First-principles data

ordered MgS0.8Te0.2 (I-4, No. 82) was studied in hybrid DFT (HSE06), where its formation energy from the elements equals -1.42 eV per atom.